Computed values

ordered Zr0.75Ti0.25Se0.25Te1.75 (space group No. 156), neutral Se-on-Te antisite defect (Se_Te) (site 7 of 7), 36-atom cell, chemical potentials of the pure elements by PET-OMat-S (machine-learned potential) (remark: doubtful: it includes the strain energy of another functional's geometry) → formation enthalpy -0.44 eV
Mo13W2 (space group No. 2) by HSE06 hybrid DFT (remark: doubtful: it includes the strain energy of another functional's geometry) → ΔH_f 0.00 eV per atom
AuLaO (space group No. 129), (101) facet, 3.5-Å-thick slab by DFT (PBEsol) → γ_surf 0.74 J/m²
Mo3Ta5 (space group No. 123), neutral missing Ta atom (V_Ta) (site 3 of 3), 32-atom simulation cell, Mo-rich chemical potentials by DFT (PBEsol) → formation enthalpy 4.03 eV
ordered ZrTa0.25Nb0.75N2 (space group No. 38), neutral missing N atom (V_N) (next to 1 Nb, 1 Ta and 4 Zr), 32-atom cell, chemical potentials of the pure elements by MACE-MPA-0 (machine-learned potential) → formation enthalpy 2.39 eV
Ta5GaB2 (space group Fmmm), N substituting for B, 1 in 8 by r2SCAN+D3(BJ) → energy of substitution 0.51 eV
GaIn2N6Sc3 (space group No. 6), substitutional Cd on the Sc site (Cd_Sc) (site 3 of 3), on 1 of 12 sublattice sites by DFT (PBEsol) (remark: doubtful: it relaxed to a cell whose proportions differ from the given one's by over 8%) → net μ_spin per cell 0.093 μ_B, highest spin moment of any atom 0.014 μ_B
NiAs-type scandium monotelluride by HISS → average DOS within approximately ±0.4 eV of the Fermi level 0.447 states/eV per atom
Al5NbTi2 (space group No. 139), (100) facet, 7.8-Å-thick slab by HISS (remark: doubtful: it includes the strain energy of another functional's geometry) → γ_surf 1.92 J/m²
RhSnZr6 (space group No. 200), neutral missing Rh atom (V_Rh), 32-atom cell, chemical potentials of the pure elements by r2SCAN meta-GGA → formation enthalpy 3.81 eV
Ba4SeTe3 (space group Cmmm) by DFT (PBEsol) → bulk elastic modulus 34 GPa
C4In2PbSnTa8 (space group No. 44) by DFT (PBEsol) → ΔH_f -0.39 eV per atom
NbPd7 (space group No. 69) by DFT (PBEsol) (remark: doubtful) → average DOS within approximately ±0.4 eV of the Fermi level 0.694 states/eV per atom
Mg2NiSi (space group No. 194), (10-10) facet, 10.6-Å-thick slab by HSE12s (remark: doubtful: it includes the strain energy of another functional's geometry) → γ_surf 1.37 J/m²
Ba2HIO, slab cut parallel to the (100) plane, approximately 12 Å thick, indexed in the unit cell of the ordered structure by HSE06 hybrid DFT → VBM depth below vacuum 5.16 eV
Ca3PdGa3Ge2 (space group P31m) by vdW-DF-cx → average DOS within approximately ±0.4 eV of the Fermi level 0.335 states/eV per atom
CMn4 (space group No. 221), neutral missing Mn atom (V_Mn) (12-fold site), 40-atom simulation cell, C-rich chemical potentials by r2SCAN+rVV10 → formation enthalpy 1.84 eV
CdCoOS (space group No. 129), (100) facet, 11.2-Å-thick slab by PBEsol+DMFT → largest long-lived d-shell local moment in the paramagnetic state 2.628 μ_B, largest equal-time local magnetic moment of any d shell 2.696 μ_B
La2Ir4AlSn3 (space group P-4m2), Ge substituting for Al, 1 in 4 by r2SCAN meta-GGA → length of lattice vector a 4.419 Å, unit-cell edge length c 10.87 Å, doped-site bond distance d_avg, averaged over the 4 nearest neighbours 2.574 Å, change in average atomic volume 0.001 %
Mg3Ir2CuIn3 (space group P-62m), (10-10) surface, 19.8 Å film by DFT (PBEsol) → calculated band gap E_g 0.00 eV
ordered In0.375Ga0.625As (space group No. 160) by DFT-LDA → calculated HOMO-LUMO gap 0.000 eV
CuGeSiTi (space group No. 129), (100) facet, 7.2-Å-thick slab by r2SCAN meta-GGA (remark: doubtful) → average DOS within approximately ±0.2 eV of the Fermi level 0.564 states/eV per atom
Al8FeRh2 (space group No. 71), (001) facet, 5.3-Å-thick slab by HSE06 hybrid DFT (remark: not the ground state; doubtful) → net magnetization 0.10 Bohr magnetons per atom
MgWRh6 (space group P4/mmm), Ca substituting for Mg, 1 in 4 by rev-vdW-DF2 → average DOS within approximately ±0.4 eV of the Fermi level 0.863 states/eV per atom
AgBGaNaO4 (space group No. 82) by DFT (PBEsol) → ΔH_f -1.74 eV per atom
MgPd5Zn2 (space group No. 139), (100) facet, 8.2-Å-thick slab by DFT (PBEsol) → γ_surf 1.62 J/m²
C5Ta2VW2 (space group No. 139), (110) facet, 6.5-Å-thick slab by DFT (PBEsol) → average DOS within approximately ±0.2 eV of the Fermi level 0.574 states/eV per atom
Ga6P2As3Sb (space group Cm), (010) surface, 17.9 Å film by r2SCAN meta-GGA → VBM depth below vacuum 4.99 eV
CuGaMn (space group No. 187), (11-20) facet, 6.1-Å-thick slab by DFT (PBEsol) → calculated band gap E_g 0.00 eV
ordered SrMg0.8Zn0.2 (space group No. 123), (101) facet, 4.0-Å-thick slab by DFT (PBEsol) → average nearest-neighbor distance 3.330 Å, slab thickness between the outermost nuclei 2.956 Å, shortest interatomic distance 3.193 Å
Ga5P4Sb (space group I-4), (100) surface, 17.6 Å film by r2SCAN meta-GGA → average nearest-neighbor distance 2.382 Å, slab thickness between the outermost nuclei 17.32 Å, shortest interatomic distance 2.271 Å
hafnium germanate (space group No. 88), substitutional Zn on the Ge site (Zn_Ge), on 1 of 4 sublattice sites by r2SCAN meta-GGA → net μ_spin per cell 2 μ_B, highest spin moment of any atom 0.316 μ_B